Formula; Space group; Case; Functional; Remark; Result
PdSi; Pnma; interstitial Si, in an open site, not as a dumbbell, lowest such form found; r2SCAN + dilute-defect thermodynamics; not checked against measurements; "E_f^eff (300 °C, stoichiometric) 3.14 eV; apparent defect formation energy at 300 °C, 0.2 at.% excess Pd 3.95 eV; apparent defect formation energy at 300 °C, 0.2 at.% excess Si 2.41 eV"
YIrGe; Pnma; after r2SCAN structural relaxation, unit cell with b < a < c; PBEsol; -; "specific Sharvin conductance, (001) plane 0.243 ×10¹⁵ S/m²; specific Sharvin conductance, (100) plane 0.233 ×10¹⁵ S/m²; specific Sharvin conductance, (010) plane 0.298 ×10¹⁵ S/m²; specific Sharvin conductance, (110) plane 0.285 ×10¹⁵ S/m²; specific Sharvin conductance, (101) plane 0.244 ×10¹⁵ S/m²; specific Sharvin conductance, (011) plane 0.311 ×10¹⁵ S/m²"
a C dangling bond (backed by three C, a C on a Si site of the top layer) near the interface of SiO2 on the polar faces of 4H-SiC (model 4); -; 0.9 Å into the 4H-SiC from interface 1, the Si face, (0001), of 4H-SiC against SiO2, total charge +1, reaction: C-H + H on an anion → bare C + H2; HISS + transition-state theory with a kT/h prefactor; "one path at one site in one model; the reactants have a lower arrangement; the same calculation in HSE06 missed its lab check"; "lg(kf/s⁻¹), ZPE-corrected, at 125 °C -12.1; lg(kf/s⁻¹), ZPE-corrected, at 400 °C -1.7"
amorphous multicomponent oxide with In, Ga and Zn cations in a mole ratio of 3:1:2; -; "Ga atom (bonded to 4 O; to 5 O without the defect; 2.33 Å from the defect) at an O vacancy holding one H (charge +1; as H on metal; the missing O was bonded to 2 In, 1 Ga and 1 Zn; nearest metals Zn at 2.0 Å, In at 2.1 Å, Ga at 2.3 Å, In at 2.5 Å and Zn at 3.2 Å)"; HSE06 on r2SCAN geometries; "such values missed their lab check; a learned potential made the glass"; ⁷¹Ga QCC (C_Q) 19.0 MHz
oxygen-deficient Ga-doped rutile TiO2 (2 Ti-site Ga and 1 O vacancy in 16 f.u.); -; most stable configuration found, cell and ions fully relaxed, Cm symmetry, ideal rutile axes (a ≤ b); PBEsol; the same calculation in PBEsol on the r2SCAN+rVV10 structure missed its lab check; "ε∞,aa 6.38; ε∞ (E ∥ b) 6.38; clamped-ion dielectric constant in the c direction 7.69"
gas-phase reaction Co(acac)3 + H2 → CoH(acac)2 + Hacac; -; acac: acetylacetonato; PBE0-D3(BJ); -; "imaginary frequency of the transition state (absolute value) 303 cm-1; breaking H-H bond length in the transition state 0.758 angstrom; d(Co-O) of the breaking bond in the transition state 3.069 angstrom; interatomic distance between oxygen and hydrogen in the transition state, for the bond that forms 1.941 angstrom; interatomic distance between cobalt and hydrogen in the transition state, for the bond that forms 2.297 angstrom"
F(ads) on Si-precovered, Si-terminated C54-TiSi2(111) (17.6 Si adatoms per nm²); -; cell cross-section 1.36 nm^2; optB88-vdW//rev-vdW-DF2; "the same calculation in rev-vdW-DF2 missed its lab check on clean surfaces; the surface itself rearranges; the layer rearranges into a lower form than its reference; the layer has a lower arrangement that the search missed; the search may have missed a lower arrangement of the layer"; "binding energy to the surface (negative if bound) -5.76 eV; change in adsorption energy relative to the clean surface (positive = weaker binding) -0.75 eV"
gas-phase reaction Fe(CO)3 → Fe(CO)2 + CO; -; -; a collision-limit estimate on PBE0-D3(BJ); not checked against measurements; "upper-bound log10 k(p→∞) at 200 °C, with k in s⁻¹ 1.4; upper-bound log10 k(p→∞) at 300 °C, with k in s⁻¹ 4.2; upper-bound log10 k(p→∞) at 400 °C, with k in s⁻¹ 6.1"
monoclinic HfO2; P21/c; Mo atom occupying a Hf lattice site (Mo(Hf)), charge -3, spin 1/2, about C1 symmetry, nucleus: O with 3 Hf at 2.08 to 2.14 Å, 2.77 Å from the atom with the most spin; PBEsol on HSE06 geometries; this charge is never the stable one; "¹⁷O isotropic hyperfine coupling constant -18.0 MHz; A_dip(¹⁷O) (A∥ = A_iso + 2A_dip) -3.25 MHz; ¹⁷O CQ 1.18 MHz; integrated spin magnetization in the atom's Voronoi volume 0.030 electrons"
the Σ79 (11 1 6)[11-2] symmetric tilt grain boundary in bcc Ta; -; -; RPBE; the same calculation in r2SCAN missed its lab check; grain boundary energy 1.485 J m⁻²
alpha-Al2O3; R-3c; W atom occupying an Al lattice site (W(Al)), minimum-energy configuration at every charge state; r²SCAN; "the supercell may bias an open shell's anisotropy; not checked against measurements"; "lowest eigenvalue of the elastic dipole tensor in charge state 0 (positive for lattice expansion) 13.8 eV; intermediate eigenvalue of the elastic dipole tensor in charge state 0 (positive for lattice expansion) 16.6 eV; maximum eigenvalue of the elastic dipole tensor Pij for q = 0 (positive = expansive) 16.6 eV"
Mo (110), bare; -; "reaction Mo(NMe2)4 → Mo(NMe2)3* + NMe2* (Mo(NMe2)4 = tetrakis(dimethylamido)molybdenum) at a full inhibitor layer of aniline (bound by aniline → C6H6N* + ½ H2; 2.6 per nm²), surface cell area 1.54 nm², p = 10 Pa"; transition-state theory on optB88-vdW//r2SCAN+rVV10; "not checked against measurements; a structure isn't fully relaxed; from a constrained structure, not a true saddle; the final products' energy is unknown; with estimated vibrations"; "lg(r_net / s⁻¹) per site, competing pathways excluded, T = 150 °C -44.9; lg(r_net / s⁻¹) per site, competing pathways excluded, T = 250 °C -37.4; lg(r_net / s⁻¹) per site, competing pathways excluded, T = 350 °C -32.2"
rutile GeO2; P42/mnm; Al diffusing interstitially, path: the lowest for long-range travel along one line, charge +3; HSE06; not checked against measurements; "diffusion energy barrier 0.53 eV; pressure derivative of the migration barrier, dE_m/dP 1.9 Å³; slope of migration energy vs. tensile biaxial strain in the (001) plane -40 meV/%; strain sensitivity of the diffusion (migration) barrier, ∂Em/∂ε, uniaxial stress along [100], tension positive -11 meV/%"
diamond cubic Si; Fd-3m; Mn interstitial defect (Mn(i)), charge +1, spin 2, about C3v symmetry, nucleus: Si with 4 Si at 2.34 to 2.35 Å, 4.81 Å from the atom with the most spin, mean of 3 alike; HSE06; -; "integrated spin magnetization in the atom's Voronoi volume 0.012 electrons; s-projected spin magnetization within the atom's PAW sphere 0.002 electrons; local p-channel spin population (PAW-sphere projection) 0.005 electrons; integrated d spin density inside the atomic PAW sphere 0.001 electrons"
B20 RuSi; -; Mo interstitial defect (Mo(i)); r²SCAN; may be far off, from a poor partition; "QTAIM charge of the Mo atom with the defect in the +3 charge state 0.52 e; QTAIM charge of the Mo atom with the defect in the +2 charge state 0.50 e"
ligand exchange between [MoO4]²⁻ and C2H6O2 in water (yielding [MoO3(C2H4O2)]²⁻ + H2O); -; ligand, in any protonation state: ethylene glycol; ωB97M-V/C-PCM//B3LYP-D4 with no outer waters; not checked against measurements, and ωB97M-V/SMD's mean absolute error on binding constants is 8.1 log units; log K at 25 °C -6.4
amorphous multicomponent oxide with In, Ga and Zn cations in a mole ratio of 1:1:2; -; "O atom (bonded to 1 In and 2 Zn; to 1 In, 1 Ga and 1 Zn without the defect; 2.44 Å from the defect) at an O vacancy holding one H (charge -1; as H on metal; the missing O was bonded to 2 Ga and 1 Zn; nearest metals Ga at 1.6 Å, Zn at 2.0 Å, In at 3.0 Å, Zn at 3.2 Å and Zn at 3.4 Å)"; LAK on r2SCAN geometries; "such values missed their lab check; a learned potential made the glass; it may ionize in a larger cell; metals trap two of the electrons, and in HSE06 such forms are almost never as stable as charge +1; includes a lasting rearrangement of the glass"; C_Q(¹⁷O) 5.44 MHz
gaseous ZnClI; -; name: chloroiodozinc; ωB97X-D3(BJ); -; "ω_1 (harmonic, 4 modes in ascending order) 88 cm-1; ω_2 (harmonic, 4 modes in ascending order) 88 cm-1; ω_3 (harmonic, 4 modes in ascending order) 236 cm-1; ω_4 (harmonic, 4 modes in ascending order) 467 cm-1"
gaseous Mo(C4H6)(CO); -; name: (butadiene)(carbonyl)molybdenum; ωB97M-V//ωB97X-D3(BJ); -; E(triplet) − E(singlet) 0.25 eV
Ni2Al3; P-3m1; Ti interstitial defect (Ti(i)); RPBE + defect scattering theory; not checked against measurements; average residual resistivity per at.% over crystal directions, dilute limit 22.8 μΩ cm per at.%
NbSi2; P6222; unsupported 0.66-nm-thick nanosheet with (0001) faces, made, number of atomic layers: 3, T: 300 K, transport axis: [11-20]; RPBE on rescaled r2SCAN geometries; not checked against measurements; "width-normalized ballistic conductance 4.85 G₀/nm; specific ballistic conductance Gb/A 0.566 ×10¹⁵ S/m²; per-area ballistic conductance ratio (G/A)/(G/A)_bulk 1.60; (σ/τ)/(σ/τ)_bulk at equal constant τ 1.32"
gaseous RuMeF2⁻; -; triplet, anion of: difluoro(methyl)ruthenium; ωB97M-V//ωB97X-D3(BJ); the singlet is spin-contaminated, so the true gap is probably about twice this; ΔE_elec(singlet − triplet) 0.37 eV
β-Si3N4 (0001) with surface densities of 6.0 nm⁻² for NH2 and 6.0 nm⁻² for NH; -; "surface N atom (bonded to H and Si, and to Si of the adsorbate; donating an H bond to N; level with the adsorbate-free surface's top heavy atom) beside the adsorbed product of the step N-SiH2Cl* + H → N-SiHCl* + H2 (earlier: SiH2Cl2 binds at N-H and loses Cl as HCl), 0.67 nm⁻² coverage"; PBEsol ΔSCF on r2SCAN+rVV10 geometries; "its lab check passed, but had no case like this; the product may have lower forms"; "N 1s core-level binding energy (CLBE, from the surface's pre-adsorption vacuum level, aligned to one measured peak) 401.70 eV; binding energy offset of the nitrogen 1s photoemission peak from the substrate's own peak 1.14 eV"
a Si dangling bond (backed by two Ge and one O) with added CH3 near the interface of HfO2/SiO2 on Si0.75Ge0.25(001) strained to Si; -; 0.4 Å into the Si0.75Ge0.25 from interface 4, the lower (001) face of Si0.75Ge0.25 against SiO2; r²SCAN; "one site in one model; the site was built around H, so may be tight; a lower structure may be missing; not checked against measurements"; "binding energy of CH3 at the defect relative to a free CH3 radical (positive if bound), same charge 0 before and after 3.44 eV; binding energy (positive if bound) relative to a free CH3 radical (Fermi level at the VBM of Si0.75Ge0.25) 3.44 eV; binding energy (positive if bound) relative to a free CH3 radical (Fermi level at mid-gap of Si0.75Ge0.25) 3.44 eV; binding energy (positive if bound) relative to a free CH3 radical (Fermi level at the CBM of Si0.75Ge0.25) 3.35 eV"